1. orthorhombic calcium chloride (Pnnm), -2% biaxial strain in the (100) plane: MS2 calculated band gap 6.12 eV [experiment: unstrained CaCl2 (Pnnm): band gap 10.5 eV (single crystal, XPS and quantum yield)]
2. Mo4GaSe8 (F-43m), +1.6% biaxial strain in the (001) plane: DFT-LDA (remark: doubtful: the smearing may have much effect on the result) largest atomic spin magnetic moment 0.000 μB
3. KTiOTe (Pmm2): r2SCAN meta-GGA calculated band gap 0.00 eV
4. ScAl₃C₃ (P6₃/mmc): DFT (PBE) (remark: doubtful: it includes the strain energy of another functional's geometry) formation energy per atom -0.39 eV per atom
5. MgHgSeTe (Pmm2), on the lattice of CdHgSeTe: DFT (PBE) calculated direct band gap 0.283 eV
6. Fe2Mo (P63/mmc): DFT (PBE) (remark: doubtful) formation energy per atom -0.01 eV per atom
7. CdGe₂Cl₆ (P3̄m1): optB88-vdW electron band mass 0.48 m_0
8. Ga3PAs2 (P3m1), +1.5% biaxial strain in the (0001) plane: HSE06@PBE (remark: doubtful: the k-mesh, or the interpolation on it, may be too coarse) calculated band gap 1.03 eV
9. ordered In₁.₅Al₀.₅NSb (Pmm2): DFT (PBEsol) density 6.090 g/cm³, average nearest-neighbor distance ⟨dNN⟩ 2.268 angstrom, lattice parameter along the a axis 3.300 angstrom, b-axis lattice constant 4.289 angstrom, c-axis length 12.39 angstrom, ⟨dNN⟩ (In site, 2-fold coordination) 2.235 angstrom
10. RbTiSSe (Pmm2): r2SCAN meta-GGA net magnetic moment μ 0.25 μB per atom
11. VNbCSi (R3m): DFT (PBE) near-Fermi-level density of states (DOS, window half-width ≈ 0.2 eV) 0.922 states/eV per atom, mean carrier speed at the Fermi energy 3.355 10⁵ m/s
12. Ti₃HfCN₃ (R3m), +2% biaxial strain in the (0001) plane: LAK near-Fermi-level density of states (DOS, window half-width ≈ 0.2 eV) 0.352 states/eV per atom